Calculated properties

[r2SCAN ΔSCF] amorphous In-Ga-Zn oxide (In:Ga:Zn = 4:1:1), hydroxyl's O at interstitial H (charge -1; with two electrons trapped on metals) (remark: a learned potential made the glass; without the cell's charged background, about 0.2 eV higher per unit of positive charge; some sites may ionize in a larger cell; some sites aren't minima in HSE06; some sites include a lasting rearrangement of the glass; most sites are probably less stable than at charge +1): site-averaged oxygen 1s core-electron binding energy shift (ΔCEBE) for the 3 sites bonded to 1 indium and 1 gallium atoms, relative to the oxygen mean in the defect-free film = 1.46 eV
[r2SCAN ΔSCF on r2SCAN+rVV10 geometries] clean Cu(111), O atom (bonded to H and C) of intact adsorbed HCOOH, θ = 1.14 nm⁻² (remark: not checked against measurements): O 1s BE shift (adsorbate-free surface WF added, ref. O bound to H and C in HCOOH gas) = -2.29 eV, initial-state part of the O 1s shift (relative to O bonded to H and C in gaseous HCOOH, after adding the adsorbate-free surface's work function) = 0.97 eV, final-state (screening) part of the O 1s shift (relative to O bonded to H and C in gaseous HCOOH, after adding the adsorbate-free surface's work function) = -3.26 eV